Simulation summary

the aqueous cleavage of the Ta-O bond of TaO(OH)2-OTaO(OH)2 (a cluster model of Ta2O5) by water, 1 further explicit water, in pure water, hydrolysis by ωB97M-V/SMD//B3LYP-D4 (remark: this method missed its lab check; rough, as its top isn't a saddle; the metal has fewer neighbors than in many solids, so may react far more easily than its film; the metal may hold too few waters; ωB97M-V's barriers on metals are below measured ones; forms with a further bridge, which can be much lower, were left out) -> ΔE‡_elec(gas) contribution to ΔG‡ (25 °C) 66.9 kJ mol⁻¹, continuum solvation contribution to ΔG‡ at 25 °C -16.2 kJ mol⁻¹, zero-point correction to the Gibbs free energy barrier at 25 °C 4.4 kJ mol⁻¹, thermal enthalpy term in the activation free energy at 25 °C -3.2 kJ mol⁻¹, entropic contribution (−TΔS‡) to the Gibbs free energy of activation at 25 °C 6.3 kJ mol⁻¹
oxidation of Si(SiH$_3$)$_2$F-H at its Si-H bond by CH3C(O)OOH with added HF in aqueous solution (cluster model of Si), 3 additional explicit water molecules, 1 M preassociated etchant, stepwise oxidation by ωB97M-V/SMD//B3LYP-D4 (remark: this method missed its lab check) -> ΔE‡_elec(gas) contribution to ΔG‡ (25 °C) 38.7 kJ mol⁻¹, continuum solvation contribution to ΔG‡ at 25 °C 4.7 kJ mol⁻¹, zero-point correction to the Gibbs free energy barrier at 25 °C -0.7 kJ mol⁻¹, thermal enthalpy term in the activation free energy at 25 °C -1.7 kJ mol⁻¹, entropic contribution (−TΔS‡) to the Gibbs free energy of activation at 25 °C 58.1 kJ mol⁻¹
aqueous cleavage of the Sn-O bond of Sn(CH3)(OH)2-OSn(OH)2CH3 (a cluster model of a tin-oxo resist) by HF with H3O⁺, route starting with metal binding of the new group, in 1 M pre-associated etchant with 3 extra explicit solvent waters by ωB97M-V/SMD//B3LYP-D4 (remark: this method missed its lab check; the metal has fewer neighbors than in many solids, so may react far more easily than its film; the metal may hold too few waters; ωB97M-V's barriers on metals are below measured ones; forms with a further bridge, which can be much lower, were left out) -> ΔE‡_elec(gas) contribution to ΔG‡ (25 °C) 44.2 kJ mol⁻¹, continuum solvation contribution to ΔG‡ at 25 °C -4.8 kJ mol⁻¹, zero-point correction to the Gibbs free energy barrier at 25 °C -4.8 kJ mol⁻¹, thermal enthalpy term in the activation free energy at 25 °C -0.2 kJ mol⁻¹, entropic contribution (−TΔS‡) to the Gibbs free energy of activation at 25 °C -0.5 kJ mol⁻¹
Ge-Ge bond breaking by HF in aqueous germanium etching (cluster model Ge(OH)$_2$F-GeH$_3$), 3 additional explicit water molecules, 1 M etchant, associative mechanism by ωB97M-V/SMD//B3LYP-D4 (remark: this method missed its lab check; ωB97M-V's barriers for Ge and SiGe are far above those from measured etch rates) -> ΔE‡_elec(gas) contribution to ΔG‡ (25 °C) 123.0 kJ mol⁻¹, continuum solvation contribution to ΔG‡ at 25 °C -1.6 kJ mol⁻¹, zero-point correction to the Gibbs free energy barrier at 25 °C 3.2 kJ mol⁻¹, thermal enthalpy term in the activation free energy at 25 °C -0.9 kJ mol⁻¹, entropic contribution (−TΔS‡) to the Gibbs free energy of activation at 25 °C 51.6 kJ mol⁻¹
oxidation of Si(SiH$_3$)$_3$-SiH$_3$ (a cluster analogue of silicon) at its Si-Si linkage by H$_2$O$_2$ plus HCl in aqueous media, 1 mol dm⁻³ preassociated etchant, 3 further water molecules treated explicitly, oxidation in one elementary step by ωB97M-V/SMD//B3LYP-D4 (remark: this method missed its lab check) -> ΔE‡_elec(gas) contribution to ΔG‡ (25 °C) 118.8 kJ mol⁻¹, continuum solvation contribution to ΔG‡ at 25 °C -45.0 kJ mol⁻¹, zero-point correction to the Gibbs free energy barrier at 25 °C -1.6 kJ mol⁻¹, thermal enthalpy term in the activation free energy at 25 °C -0.5 kJ mol⁻¹, entropic contribution (−TΔS‡) to the Gibbs free energy of activation at 25 °C 56.1 kJ mol⁻¹
Ga–N bond scission in GaCl$_2$(H$_2$O)-NHGa(OH)$_2$(H$_2$O), a molecular model of GaN, via acidic hydrolysis with H$_3$O⁺ in water, microsolvated by 3 additional H2O, c(etchant) = 1 mol/L, bond hydrolysis by ωB97M-V/SMD//B3LYP-D4 (remark: this method missed its lab check; the metal has fewer neighbors than in many solids, so may react far more easily than its film; the metal may hold too few waters; ωB97M-V's barriers on metals are below measured ones; forms with a further bridge, which can be much lower, were left out) -> ΔE‡_elec(gas) contribution to ΔG‡ (25 °C) 155.6 kJ mol⁻¹, continuum solvation contribution to ΔG‡ at 25 °C -80.9 kJ mol⁻¹, zero-point correction to the Gibbs free energy barrier at 25 °C -5.6 kJ mol⁻¹, thermal enthalpy term in the activation free energy at 25 °C -1.7 kJ mol⁻¹, entropic contribution (−TΔS‡) to the Gibbs free energy of activation at 25 °C 3.7 kJ mol⁻¹
the aqueous cleavage of the Ge-O bond of GeF3-OSiH3 (a cluster model of SiGe's oxide) by HF with H3O⁺, 3 further explicit waters, etchant at 1 mol/L, its parts already together, associative path by ωB97M-V/SMD//B3LYP-D4 (remark: this method missed its lab check; the vibrations don't confirm a saddle) -> ΔE‡_elec(gas) contribution to ΔG‡ (25 °C) 6.3 kJ mol⁻¹, continuum solvation contribution to ΔG‡ at 25 °C 34.8 kJ mol⁻¹, zero-point correction to the Gibbs free energy barrier at 25 °C -5.9 kJ mol⁻¹, thermal enthalpy term in the activation free energy at 25 °C -0.3 kJ mol⁻¹, entropic contribution (−TΔS‡) to the Gibbs free energy of activation at 25 °C -1.1 kJ mol⁻¹
the aqueous cleavage of the Si-N bond of Si(NH2)3-N(SiH3)2 (a cluster model of silicon nitride) by water (helped by acetic acid), 3 further explicit waters, etchant at 1 mol/L, associative path by ωB97M-V/SMD//B3LYP-D4 (remark: this method missed its lab check; probably overstates the barrier, as another protonated group would leave first; ωB97M-V's Si-N barriers are far below those from measured etch rates) -> ΔE‡_elec(gas) contribution to ΔG‡ (25 °C) 18.6 kJ mol⁻¹, continuum solvation contribution to ΔG‡ at 25 °C 55.0 kJ mol⁻¹, zero-point correction to the Gibbs free energy barrier at 25 °C -15.8 kJ mol⁻¹, thermal enthalpy term in the activation free energy at 25 °C -1.2 kJ mol⁻¹, entropic contribution (−TΔS‡) to the Gibbs free energy of activation at 25 °C 4.0 kJ mol⁻¹